{"formula": "TiVB6", "sg": "Cm", "xc": "PBEsol+DMFT", "theoretical energy gap [eV]": 0.0}
{"formula": "beta-berlinite (aluminum phosphate)", "experiment": "AlPO4 (phase not stated): optical gap 8.1 eV", "xc": "DD-RSH-CAM", "theoretical energy gap [eV]": 10.8}
{"formula": "CN", "sg": "Pnnm", "xc": "GGA-PBEsol", "theoretical energy gap [eV]": 3.8}
{"formula": "C6H4FN3", "sg": "Fdd2", "xc": "HSE06+D3(BJ)", "theoretical energy gap [eV]": 4.4}